Computed values

cubic trivanadium silicide, Cr<sub>V</sub>, 4.17% Cr doping; DFT (r2SCAN) (remark: doubtful: the cells may differ in a second way, such as a distortion that only some of them made, so their differences needn't come from the stated change); ⟨d<sub>NN</sub>⟩ (dopant site, 14-fold coordination): 2.694 Å
Ni2In-type MnCoGe, Bi<sub>Mn</sub>, sublattice concentration 1/12; DFT (r2SCAN) (remark: doubtful: the cell, or its vacuum, may be too small for this result); ⟨d<sub>NN</sub>⟩ (dopant site, 14-fold coordination): 2.973 Å
Ca<sub>2</sub>Au<sub>3</sub>Bi (P6/mmm, #191), Mg<sub>Ca</sub> (next to 8 Au, 4 Bi and 2 Ca), 8.33% Mg doping; DFT (r2SCAN) (remark: doubtful: a reported test of magnetic order or of stability may not show what is said of it); ⟨d<sub>NN</sub>⟩ (dopant site, 14-fold coordination): 3.284 Å
WMo2Cr (P4/mmm), Fe substituting for Mo, 1 in 16; DFT (r2SCAN) (remark: doubtful: the cells may be in different spin or electronic states, so their differences needn't come from the stated change); ⟨d<sub>NN</sub>⟩ (dopant site, 14-fold coordination): 2.840 Å; per-atom volume change ΔV/V<sub>0</sub>: -0.366 %
RhPdZnAl (P4mm, #99), Ag<sub>Rh</sub>, sublattice concentration 1/8; DFT (r2SCAN); ⟨d<sub>NN</sub>⟩ (dopant site, 14-fold coordination): 2.803 Å; per-atom volume change ΔV/V<sub>0</sub>: 1.144 %
RhNiAl<sub>2</sub> (P4/mmm, #123), Pt<sub>Rh</sub> (next to 8 Al and 6 Ni), 16.7% Pt doping; DFT (r2SCAN); ⟨d<sub>NN</sub>⟩ (dopant site, 14-fold coordination): 2.732 Å; per-atom volume change ΔV/V<sub>0</sub>: 0.694 %
Cr3Si-type triniobium aluminide, Lu<sub>Nb</sub>, 16.7% Lu doping; DFT (r2SCAN); ⟨d<sub>NN</sub>⟩ (dopant site, 14-fold coordination): 3.095 Å; per-atom volume change ΔV/V<sub>0</sub>: 5.936 %
Ti3Pt (Pm-3n), Cd substituting for Ti, 16.7% Cd; DFT (r2SCAN); ⟨d<sub>NN</sub>⟩ (dopant site, 14-fold coordination): 2.957 Å; per-atom volume change ΔV/V<sub>0</sub>: 2.903 %